| compound | space group | case | method | result |
|---|---|---|---|---|
| Zr2CB | P4/mmm, no. 123 | on the lattice of Zr2CN | GGA-PBEsol | mean NN distance 2.306 angstrom; average distance from the B site to its 6 nearest neighbors 2.307 angstrom |
| HfTi2Si2 | I4/mmm, no. 139 | on the lattice of HfNi2Si2 | GGA-PBE | mean NN distance 2.328 angstrom; average distance from the Ti site to its 4 nearest neighbors 2.336 angstrom |
| ScSbSTe2 | - | sheet | DFT-LDA | mean NN distance 2.757 angstrom; thickness between the outermost atoms 6.763 angstrom; length of lattice vector a 3.995 angstrom; average distance from the Sc site to its 6 nearest neighbors 2.867 angstrom |
| YLuAl2O6 | P-3m1, no. 164 | +1.6% biaxial strain in the (10-10) plane, other dimensions held | GGA-PBE | mean NN distance 1.963 angstrom; minimum first-shell distance around Y 2.272 angstrom; first-shell Y bond distance (max.) 2.282 angstrom |